DFT results

bare θ-TaN(0001), ending in Ta, surface Ta atom (bonded to 3 N, and to F and Mo of the adsorbate; 0.1 Å above the adsorbate-free surface's top heavy atom) beside reacted MoF6 (split into F4Mo (on Ta) and 2 × F (on Ta)), surface coverage 1.12 nm⁻² by r2SCAN ΔSCF on r2SCAN+rVV10 geometries (remark: its lab check passed, but had no case like this; the surface is metastable, as it has a lower form; its calibration, in a metal, may not carry over; other products may be lower) => E_B(Ta 4f7/2) (E_F = 0, calibrated to one experimental line) 22.94 eV
bare Ta(110), surface Ta atom (bonded to H and 10 Ta; level with the adsorbate-free surface's top heavy atom; one of 4 alike) beside reacted B2H6 (split into 2 × BH2 (on Ta) and 2 × H (on Ta)), coverage 0.81 per nm² by RPBE ΔSCF on r2SCAN+rVV10 geometries (remark: its lab check passed, but had no case like this; other products may be lower) => E_B(Ta 4f7/2) (E_F = 0, calibrated to one experimental line) 21.99 eV, Ta 4f7/2 binding energy shift relative to the substrate peak 0.42 eV